{"formula": "Bi at the fcc Au Σ9 (221)[1-10] symmetric tilt GB", "case": "one solute atom per 0.77 nm²", "xc": "DFT (r2SCAN)", "remark": "this method missed its lab check", "segregation energy from a substitutional site in bulk Au (negative if bound) (most stable site) [eV]": -0.49}